Computed values

| formula | space group | system | theory | cell volume per atom [Å3/atom] |
|---|---|---|---|---|
| Ga3PAs2 | P3m1 | - | PBE | 22.9 |
| WSSe | P-6m2 | P-6m2 chemical order, 30% hetero-pairs | PBE+D3(BJ) | 18.6 |